Calculated properties

Task: estimate the r²SCAN molecular dynamics result for one impact of a neutral 75 eV Ar atom on Si(100)-(2×1), with one Br on each dimer atom (incident along the normal, aimed at a point 0.1 Å from the highest Si atom, on a line that passes 0.77 Å from Br 2.1 Å above the top and 0.10 Å from Si at the top, slab at 0 K, depths below the host's highest atom, negative above it) (remark: one trajectory, not a mean).
Answer: distance from the projectile to the nearest atom at 0.7 fs 3.85 Å, distance from the projectile to the nearest atom at 4.1 fs 3.22 Å, distance from the projectile to the nearest atom at 7.5 fs 2.59 Å, distance from the projectile to the nearest atom at 11 fs 1.99 Å, distance from the projectile to the nearest atom at 14.7 fs 1.47 Å and distance from the projectile to the nearest atom at 17.4 fs 1.35 Å